Within DFT (PBEsol), N substituting for O (site 3 of 4) in YScTi2O7 (C2) (7.14% N) is found to have a total magnetization of the cell of 1 μ_B and a maximum site-projected spin moment of 0.505 μ_B.
A neutral As vacancy (site 2 of 2) in Ga4As3Sb (Pmm2) (32-atom cell) was studied in DFT (PBEsol) (remark: doubtful: the moment doesn't fit the electron count, so bands are partly filled on this k-mesh), where its total magnetization of the cell equals 0.704 μ_B and its maximum site-projected spin moment equals 0.055 μ_B.
A Co dopant on a Ca site (CoCa) in scheelite-type CaMoO4 (dopant: Co, 25%) was studied in PBEsol+U, where its total magnetization of the cell equals 3 μ_B and its maximum site-projected spin moment equals 2.721 μ_B.
A Ga dopant on a Zn site (GaZn) (site 1 of 4) in rhombohedral BeZn4S5 (beryllium zinc sulfide) (R3m) (1/12 substitution) was studied in DFT (r2SCAN), where its total magnetization of the cell equals 1 μ_B and its maximum site-projected spin moment equals 0.261 μ_B.
Within r2SCAN+rVV10, a neutral P-site vacancy (VP) in orthorhombic ordered Ga0.25Al0.75P0.5As0.5 (Cmm2) (32-atom simulation cell) is found to have a total magnetization of the cell of 1 μ_B and a maximum site-projected spin moment of 0.166 μ_B.
Within DFT-LDA, an As dopant on a Si site (AsSi) in zircon-type ZrSiO4 (1/6 substitution) (remark: doubtful) is found to have a total magnetization of the cell of 0.364 μ_B and a maximum site-projected spin moment of 0.093 μ_B.
Within DFT (PBEsol), a C dopant on a N site (CN) (next to 4 In) in tetragonal ordered In0.8Ga0.2N (I-4) (1/15 substitution) (remark: doubtful: the moment doesn't fit the electron count, so bands are partly filled on this k-mesh) is found to have a total magnetization of the cell of 0.755 μ_B and a maximum site-projected spin moment of 0.186 μ_B.
Pd substituting for Cu in stannite Cu2HgGeS4 (I-42m) (1 in 8) was studied in hybrid DFT (HSE06) (remark: doubtful), where its total magnetization of the cell equals 1 μ_B and its maximum site-projected spin moment equals 0.447 μ_B.
Within DFT (PBEsol), a neutral F interstitial (F_i) in cubic ordered RbMg0.5Cd0.5F3 (Fm-3m) (30-atom simulation cell) is found to have a total magnetization of the cell of 1 μ_B and a maximum site-projected spin moment of 0.432 μ_B.
Within DFT (r2SCAN), a Bi dopant on a Ge site (BiGe) in orthorhombic GeO2 (Ama2) (1/12 substitution) is found to have a total magnetization of the cell of 1 μ_B and a maximum site-projected spin moment of 0.299 μ_B.
Within DFT (PBEsol), a neutral Mg-site vacancy (VMg) in rhombohedral MgY2SiO6 (R-3) (40-atom simulation cell) is found to have a total magnetization of the cell of 2 μ_B and a maximum site-projected spin moment of 0.176 μ_B.
A neutral Sb vacancy in Ga4PAs2Sb (Pm) (32-atom cell) was studied in DFT (PBEsol) (remark: doubtful), where its total magnetization of the cell equals 0.333 μ_B and its maximum site-projected spin moment equals 0.047 μ_B.
An Au dopant on a Mn site (AuMn) in tetragonal MnGa2O4 (manganese gallium oxide) (I-4) (1/5 substitution) was studied in r2SCAN+rVV10, where its total magnetization of the cell equals 19 μ_B and its maximum site-projected spin moment equals 4.200 μ_B.
A Ca dopant on a La site (CaLa) (8-fold site) in monoclinic La2SiO5 (1/8 substitution) was studied in DFT (PBEsol) (remark: doubtful: the moment doesn't fit the electron count, so bands are partly filled on this k-mesh), where its total magnetization of the cell equals 0.895 μ_B and its maximum site-projected spin moment equals 0.164 μ_B.
Within DFT (r2SCAN), an As dopant on a Sn site (AsSn) in kesterite-type Cu2ZnSnSe4 (1/5 substitution) (remark: doubtful: the moment doesn't fit the electron count, so bands are partly filled on this k-mesh) is found to have a total magnetization of the cell of 0.853 μ_B and a maximum site-projected spin moment of 0.086 μ_B.
Within DFT (r2SCAN), a Zn dopant on a Si site (ZnSi) (site 4 of 5) in trigonal SiC (P3m1) (1/20 substitution) (remark: doubtful: the moment doesn't fit the electron count, so bands are partly filled on this k-mesh) is found to have a total magnetization of the cell of 0.915 μ_B and a maximum site-projected spin moment of 0.160 μ_B.
Within DFT (PBEsol), a neutral In-site vacancy (VIn) (site 2 of 4) in orthorhombic In4Ga3P6As (Imm2) (28-atom simulation cell) (remark: doubtful) is found to have a total magnetization of the cell of 0.990 μ_B.
Within DD-RSH-CAM, a Be dopant on an Al site (BeAl) in double perovskite Sr2AlNbO6 (1/4 substitution) (remark: doubtful) is found to have a total magnetization of the cell of 1 μ_B.
An Ir dopant on a Ru site (Ir_Ru) in half-Heusler VRuSb (F-43m) (1/8 substitution) was studied in SCAN (remark: doubtful: the moment doesn't fit the electron count, so bands are partly filled on this k-mesh), where its total magnetization of the cell equals 0.778 μ_B and its maximum site-projected spin moment equals 0.153 μ_B.
F substituting for O (site 2 of 3) in Na3NpO4 (Fmmm) (1 in 16) was studied in PBEsol+SOC (remark: doubtful: the moment doesn't fit the electron count, so bands are partly filled on this k-mesh), where its total magnetization of the cell equals 7.509 μ_B, its maximum site-projected spin moment equals 2.083 μ_B and its highest atom-resolved orbital moment m_L in absolute value equals 1.627 μ_B.
Within vdW-DF-C09, Fe substituting for Mo (site 4 of 4) in Mo2S3Te (Pmm2) (1 in 8) (remark: doubtful) is found to have a total magnetization of the cell of 2.045 μ_B.
Cu substituting for Zn in Mg2Cd2ZnS5 (Cm) (1 in 5) was studied in DFT (PBEsol), where its total magnetization of the cell equals 1 μ_B and its maximum site-projected spin moment equals 0.355 μ_B.
Within DFT (PBEsol), a C dopant on an O site (CO) in LN-type ZnSnO3 (1/24 substitution) is found to have a total magnetization of the cell of 2 μ_B and a maximum site-projected spin moment of 0.945 μ_B.
Within DFT-LDA, In substituting for Ge (site 2 of 2) in SiGe2N4 (P21/m) (1 in 8) (remark: doubtful: the moment doesn't fit the electron count, so bands are partly filled on this k-mesh) is found to have a total magnetization of the cell of 0.829 μ_B and a maximum site-projected spin moment of 0.090 μ_B.